Computed values

r2SCAN+rVV10 predicts that one triplet O2 molecule in a-C:H with a hydrogen content of 36 at.% (simulation cell C₉₆H₅₄) (min.-energy site, 1 cell, d(center–nearest atom) = 2.58 Å in pristine glass, min. contact d(O···H) = 2.51 Å) (remark: not checked against measurements; the glass is a bond-switching model; the search can miss sites where the gas takes an electron or reacts) has an incorporation energy relative to the isolated gas species (negative if bound) of -0.38 eV and a zero-point correction to the dissolution energy of 0.01 eV.
transition-state theory on HSE06-D3(BJ)//r2SCAN+rVV10 gives the reaction SiH2Cl2(g) + H* → SiH2Cl* + HCl(g) (exchange with a surface group; the two bonds swap partners) at a surface Si atom at a step's edge on stepped H-terminated 4H-SiC(0001̄) surface with bilayer-high steps (2.62 nm² supercell) (remark: not checked against measurements; a higher saddle may lie on the way) a log10 of the rate in s⁻¹ per unoccupied site for gas-phase reactant at 1 Torr crossing the barrier at 1100 °C of -4.6, a log10 of the rate in s⁻¹ per unoccupied site for gas-phase reactant at 1 Torr crossing the barrier at 1350 °C of -3.4, a log10 of the rate in s⁻¹ per unoccupied site for gas-phase reactant at 1 Torr crossing the barrier at 1600 °C of -2.5, a log10[k(1100 °C)/s⁻¹], starting from the adsorbed state of 3.7, a log10[k(1350 °C)/s⁻¹], starting from the adsorbed state of 5.1 and a log10[k(1600 °C)/s⁻¹], starting from the adsorbed state of 6.1.
PBE0-D3(BJ)//ωB97X-D3(BJ) predicts that the gas-phase protolysis MoCp(CO)2(NO) + HI → MoI(CO)2(NO) + CpH (remark: the same calculation in ωB97M-V missed its lab check on transition metals' reaction enthalpies) has a ΔH_rxn at 298 K of 88.9 kJ/mol.
harmonic transition-state theory on optB88-vdW//rev-vdW-DF2 gives the reaction Ru(acac)3* → Ru(CH3C(O)CHC(CH2)O)(acac)2* + H* on Ru(0001) precovered with 3.8 NH per nm² (1.59 nm² cell, acac: acetylacetonate) (remark: the same calculation in rev-vdW-DF2 missed its lab check on clean surfaces' barriers; any barrier to entering the layer is left out; may be too fast, as any rise to the separated fragments isn't counted) a common logarithm of the reaction probability per surface collision from the gas phase at 300 °C, layer blocking not included of 0.0.
optB88-vdW//rev-vdW-DF2 predicts that the CH₃C(CH₂)(CH₃)NH₂ adsorbate on Cu(111) (remark: the same calculation in rev-vdW-DF2 missed its lab check) has a formation energy relative to CH₄(g), NH₃(g) and H₂(g) of 2.66 eV.
LAK on r2SCAN geometries predicts that a Zn atom (bonded to 4 O at 1.88 to 2.08 Å) in amorphous In-Ga-Zn oxide (In:Ga:Zn = 1:1:4) (defect-free, quenched sample 4) (remark: such values missed their lab check; a learned potential made the glass) has a C_Q (e²qQ/h) of ⁶⁷Zn of 33.4 MHz.
transition-state theory on r2SCAN+rVV10 predicts that the reaction [C6H5N]H* + Mo(NMe2)4 → [C6H5N]Mo(NMe2)3* + HNMe2 (Mo(NMe2)4 = tetrakis(dimethylamido)molybdenum) at a full inhibitor layer of aniline (bound by aniline → C6H6N* + ½ H2; 4.5 per nm²), less one molecule per cell, on bare TiN(100) (1.78 nm² cell, gas at 10 Pa) (remark: not checked against measurements; with estimated vibrations) has a log10 A (s⁻¹), reaction from the adsorbed state, 250 °C of 8.0 and a decadic logarithm of the rate coefficient in s⁻¹ for reaction out of the adsorbed state at 250 °C of -10.1.
r2SCAN with HSE06 band edges predicts that a Coᵢ center in polar orthorhombic zirconium dioxide (dopant-favourable growth limit, μ_Co − μ_Co(elemental) = 0 eV) (remark: a lower state may be missing; not checked against measurements) has a formation energy E_f of the defect with charge +4 for a Fermi level at the top of the valence band of -5.28 eV, a formation energy E_f of the defect with charge +3 for a Fermi level at the top of the valence band of -4.74 eV, a formation energy E_f of the defect with charge +2 for a Fermi level at the top of the valence band of -2.80 eV, a formation energy E_f of the defect with charge +1 for a Fermi level at the top of the valence band of -0.22 eV, a formation energy E_f of the defect with charge 0 for a Fermi level at the top of the valence band of 3.59 eV and a formation energy E_f of the defect with charge -1 for a Fermi level at the top of the valence band of 8.26 eV.
harmonic transition-state theory on rev-vdW-DF2 gives loss of one I atom from adsorbed SiH₂I₂ to the surface, forming SiH₂I* and I*, on Si-terminated TaSi₂(101̄2) (remark: this method missed its lab check on barriers; the surface itself rearranges; it probably has a faster way to split) a log10 of the reverse rate coefficient in s⁻¹ per surface site at 300 °C, for unit coverages of the reacting species of 3.9.
HSE06 ΔSCF on r2SCAN+rVV10 geometries gives an O atom (bonded to H and C; donating an H bond to F) of intact adsorbed acetylacetone (enol) on F-terminated m-HfO₂(1̄11) (18.3 F nm⁻²) (coverage = 0.76/nm2) (remark: not checked against measurements; the surface is metastable, as it has a lower form; a bond of the surface opens) a core-level O 1s binding-energy shift (relative to O bonded to H and C in gaseous Hacac) of 2.30 eV.
PBEsol predicts that a perovskite cell of 8 SrTiO₃ units with co-substitution of 6 Sr by Y and 6 Ti by Al (single SQS, zero stress, space group Pm, pseudocubic axes a ≤ b ≤ c) (remark: not checked against measurements; omits the quantum motion that keeps real SrTiO3 non-polar; includes local shifts around the defects) has a mean Ti polar displacement along the a axis of 0.000 angstrom, an average polar displacement of Ti along b of 0.019 angstrom, an average c-axis polar displacement of titanium atoms of 0.008 angstrom and an ionic dipole moment per unit volume from formal charges of 1.1 μC/cm².
r2SCAN+rVV10 gives the reaction O-H* + SiMe3(NMe2) → O-SiMe3* + HNMe2 (first ligand exchange) on hydroxylated (0001) surface of α-Al₂O₃ with a bridging OH density of 15.3 nm⁻² (1.37 nm² supercell) a zero-point vibrational energy (ZPVE) correction to the adsorption energy of the reactant before it reacts of 0.00 eV and a zero-point energy correction to the reaction energy from the separated reactants to the separated products of 0.02 eV.
ωB97M-V without VV10//ωB97X-D3(BJ) predicts that gaseous ZrCl3Br (name: bromotrichlorozirconium) (remark: not checked against measurements) has a mean static electronic polarisability of 15.4 Å³.
PBEsol predicts that the band of the N-N stretch of NH2 bonded to Hf and N (mixed with the wag of NH2 bonded to Hf and N; one mode per cell) at the reacting site after the step O-HfCl3* + N2H4 → O-HfCl2(NHNH2)* + HCl (earlier: HfCl4 binds at O-H and loses Cl as HCl) on SiO₂(101) (α-cristobalite, 4.9 single silanols/nm²) (1.6 nm² surface cell) (remark: the product may have lower forms) has an average length of the stretching bonds of 1.436 angstrom.
rev-vdW-DF2 predicts that atomic phosphorus overlayer on the molybdenum (110) surface (supercell area of 1.12 nm²) (remark: at best metastable in rev-vdW-DF2; a forced packing, past saturation) has a Φ(θ = 17.8 nm⁻²) of 5.00 eV and a mean Bader charge per adsorbate at 17.8 per nm² of -0.23 e.
scalar-relativistic r2SCAN predicts that an isolated As⁰–Sb⁰ atom pair (lowest-lying state found, classical elastic scattering, repulsive part of the interaction, vs. relative kinetic energy) (remark: not checked against measurements) has a momentum-transfer cross section at 100 eV of 4.75 Å², a momentum-transfer cross section at 300 eV of 3.02 Å², a momentum-transfer cross section at 1000 eV of 1.70 Å² and a momentum-transfer cross section at 3000 eV of 0.885 Å².
DD-PBE0 on HSE06 geometries predicts that Ga_Si–B_Si in diamond cubic silicon in No. 227 (charge -1, spin 1/2, about C3v symmetry, nucleus: Si with 3 Si at 2.34 to 2.37 Å and 1 Ga at 2.43 Å, 3.96 Å from the atom with the most spin, mean of 3 alike) (remark: probably depends on the cell's size) has an atomic spin population (Voronoi partitioning) of 0.018 electrons.
r2SCAN gives an O vacancy next to 2 substitutional N on 2 neighboring O sites, near the interface of amorphous HfO₂ on amorphous In₃GaZn₂O₈ (0.1 angstroms inside the HfO₂ (amorphous) from interface 1) (remark: one site in one model; a lower structure may be missing; the defect moves or rebonds away from this site; not checked against measurements) a passivation energy relative to N₂ and O₂ molecular reservoirs (negative = exothermic), EF at midgap of amorphous In₃GaZn₂O₈ of 7.46 eV.
optB88-vdW on rev-vdW-DF2 geometries predicts that an ordered monolayer of the thiol C18H38S (R-SH → RS* + ½ H2, R = octadecyl) on bare Ir(111) surface (surface density 5.24 molecules per nm², 1 in each cell) (remark: not checked against measurements; a thicker slab probably binds a little more strongly) has a reaction energy per molecule relative to the uncoated surface and gas-phase molecules (negative = favorable) of -3.48 eV.
HSE06 (partly with r2SCAN force constants) + T-matrix and Boltzmann transport gives an As_O center in B1 magnesium oxide (charge state +1, 2 unpaired electrons, free-carrier scattering neglected) (remark: the same calculation in r2SCAN missed its lab check on dopants that give free carriers; the defect's scattering is probably a little low; leaves out scattering by the defect's spin or reorientation) a defect concentration giving ΔκL/κL,0 = −10% at 300 K of 1.3e+19 cm⁻³ and a defect concentration giving ΔκL/κL,0 = −50% at 300 K of 2e+20 cm⁻³.
scalar-relativistic r2SCAN gives an isolated Kr⁰–Ta⁰ atom pair (lowest of the calculated electronic states) an energy of the next electron configuration found above the lowest at 1.6 Å separation of 0.30 eV, an energy of the next electron configuration found above the lowest at 1.8 Å separation of 0.06 eV, an energy of the next electron configuration found above the lowest at 2 Å separation of 0.01 eV, an energy of the next electron configuration found above the lowest at 2.2 Å separation of 0.03 eV, an energy of the next electron configuration found above the lowest at 2.4 Å separation of 0.03 eV and an energy of the next electron configuration found above the lowest at 2.8 Å separation of 0.06 eV.
r2SCAN-D4/SMD//B3LYP-D4 with no outer waters predicts that the aqueous equilibrium [Ce(H2O)9]⁴⁺ + C2H3O2⁻ ⇌ [Ce(C2H4O2)(OH)(H2O)7]³⁺ + H2O (ligand, in any protonation state: acetate) (remark: the same calculation in ωB97M-V/SMD missed its lab check; the method's mean absolute error on like measurements is 8.8 log units) has a log₁₀ K_bind (25 °C) of 15.4.
PBEsol on r2SCAN geometries gives tungsten diffusing by the vacancy mechanism in zirconium diboride (ZrB₂) in No. 191 (substituting for Zr, as a complex with a vacant Zr site) (remark: not checked against measurements; activation energies built on it missed their lab check) a migration barrier within the (001) plane of 7.05 eV, an upper-bound activation energy for migration in three dimensions of 8.63 eV and an E_saddle,max (solute hops) − E_min (solute–vacancy pair) of 7.05 eV.
HSE06 gives substitutional Hf on an In site with added H near the amorphous HfO₂/amorphous In₂O₃ interface (3.0 angstroms inside the In₂O₃ (amorphous) from interface 1) (remark: one site in one model; shallow levels aren't counted; includes a wider rearrangement of the stack) a stable charge state at the VBM of amorphous In₂O₃ of 4 e and a q at EF = E_CBM of amorphous In₂O₃ of 2 e.
PBE0-D3(BJ)//ωB97X-D3(BJ) gives gaseous FeF2 (name: iron difluoride) (remark: not checked against measurements) a vertical ionisation energy (VIE) of 10.93 eV, an IE_ad of 10.76 eV, an EA_v of 1.32 eV, an adiabatic EA of 1.34 eV and a vertical photodetachment energy of the anion of 1.45 eV.
LAK gives V₂Al₅Ge₅ in No. 63 (r2SCAN cell and atomic positions, with b > c > a) a ballistic conductance per unit area across the (111) plane of 0.234 ×10¹⁵ S/m².
harmonic transition-state theory on rev-vdW-DF2 predicts that the reaction WCl5* + Si* → WCl4* + SiCl* on Si-terminated tetragonal WSi2(112) (remark: this method missed its lab check on barriers; a lower path, on which other bonds change too, may exist; a reactant or product has no intact minimum) has a log10 of the forward reaction rate per site in s⁻¹ at unit coverages and 200 °C of 2.1, a log10 of the forward reaction rate per site in s⁻¹ at unit coverages and 300 °C of 4.0 and a log10 of the forward reaction rate per site in s⁻¹ at unit coverages and 400 °C of 5.3.
ωB97M-V//ωB97X-D3(BJ) predicts that gaseous As(SiH3)⁻ (anion of: (silyl)arsenic) has a spin degeneracy of the electronic ground state of 2.
PBE0-D3(BJ)//ωB97X-D3(BJ) gives the reactant complex of the gas-phase reaction MoO2Br2 + SiH3NHSiH3 → MoO2(N(SiH3)2)Br + HBr (singlet; second reactant: a molecular model of an imide bridge; surface modeled: silicon nitride) (remark: not checked against measurements) an enthalpy at 298 K with respect to the infinitely separated reactants of -35.7 kJ/mol.
RPBE//r2SCAN+rVV10 predicts that WCl5 adsorbed on bare W(110) (1.13 nm² cell) (remark: not checked against measurements; a lower, reacted state exists) has an E_ads of the molecule (negative = bound) of -3.55 eV.
optB88-vdW//rev-vdW-DF2 predicts that the reaction Mo(N(CH3)2)2* → Mo(N(CH3)2)* + N(CH3)2* on Si-terminated hexagonal MoSi2(10-11) (remark: the same calculation in rev-vdW-DF2 missed its lab check; only an estimate, as no saddle converged) has an intrinsic activation energy of the surface step, from the adsorbed reactant of 0.41 eV.
r2SCAN+rVV10 predicts that Pd adatom on free-standing 1H-phase MoS₂ monolayer with three missing S columns about a single ring (remark: this method missed its lab check) has a binding energy at the most stable site, relative to the free atom (positive = bound) of 4.74 eV, a saddle-point energy for permeation relative to the free atom of -3.27 eV, a formation energy at the most stable site, referenced to bulk Pd of -0.30 eV, an energy relative to bulk Pd at the transition state for passing through of 1.17 eV, a ΔE_min (ref. adatom on pristine sheet) of -2.09 eV and a saddle-point energy for permeation through the sheet, relative to an adatom on the pristine sheet of -0.62 eV.